When a Zn atom (bonded to 4 O; 2.55 Å from the defect) at interstitial H (charge +1; as a hydroxyl; nearest metals Ga at 2.5 Å, Zn at 2.6 Å, In at 3.0 Å, Zn at 3.0 Å and Zn at 3.1 Å) in amorphous In-Ga-Zn oxide (In:Ga:Zn = 1:3:6) is calculated with r2SCAN (remark: such values missed their lab check; a learned potential made the glass; the sign means little, as η is near 1), the quadrupole coupling C_Q of ⁶⁷Zn is -19.0 MHz and the field-gradient asymmetry η is 0.90.

We ran RPBE//rev-vdW-DF2 on Al(CH3)F2 adsorbed on the (100) facet of NiAl with Al as the terminating layer (remark: the same calculation in rev-vdW-DF2 missed its lab check) and found that its adsorption energy (negative if bound) is -1.84 eV and its formation energy (against Al(s), CH4(g), HF(g) and H2(g)) is -3.71 eV.